Within r²SCAN, the (11-20) surface of Ga4P2AsSb (R3m) (4.0 Å film) (remark: doubtful: it includes the strain energy of another functional's geometry) is found to have a surface formation energy of 0.51 J m-2. Within MACE-MPA-0 (machine-learned potential), La2PtAlSi2 (Imm2) is found to have a V/N of 22.8 Å3/atom. Within r²SCAN, a sheet of ordered InTe0.5Se0.5 is found to have a unit cell dimension a of 4.193 Å, a cell parameter along the b axis of 21.68 Å, an average nearest-neighbor distance ⟨d_NN⟩ of 2.717 Å, a thickness excluding van der Waals radii of 5.771 Å and a mean Se–neighbor distance (3 nearest neighbors) of 2.672 Å. Within SevenNet-l3i5+D3(BJ) (machine-learned potential), a neutral Al interstitial in wurtzite AlP (P63mc) (36-atom cell, Al-rich) is found to have a defect formation enthalpy ΔH_f of 1.63 eV.